Calculated properties

According to r²SCAN, orthorhombic Mo3S4 [Pbam, #55] has a density of 6.17 g/cm³, an energy above competing phases of 208 meV/atom, a cohesive energy of 4.73 eV/atom and a states at Fermi level of 0.48 per eV per atom. Experiment gives Mo3S4 (R-3) a density of 5.2 g/cm³ (X-ray density from lattice parameters).